Simulation summary

We ran HSE06 with spin–orbit coupling on AlxGa1−xAs (x = 0.875)/AlAs1−xPx (x = 0.125), coherently strained to (110)-oriented GaAs and found that its electron barrier from the first layer into the second is -0.108 eV, its hole barrier from the first layer into the second is 0.134 eV, its calculated first layer's gap is 1.961 eV and its calculated second layer's gap is 1.987 eV.

We ran r²SCAN+rVV10 on the NdTe(100)/SiO2(001) (P41212) interface and found that its shortest distance across is 2.18 Å.

When Si0.15625Ge0.84375/Si0.28125Ge0.71875 on Ge(001) is calculated with HSE06 with spin–orbit coupling, the electron barrier from the first layer into the second is -0.141 eV, the hole barrier from the first layer into the second is 0.072 eV, the calculated first layer's gap is 0.844 eV and the calculated second layer's gap is 0.774 eV.

We ran r²SCAN+rVV10 on the Na2PtO2(010)/ThOTe(001) interface and found that its work of separation is 0.53 J/m², its shortest distance across is 3.06 Å and its interface dipole is -1.04 eV.